First-principles data

Ti2Mn3Au intermetallic (P63/mmc, #194)
functional: r²SCAN
volume: 13.6 Å³ per atom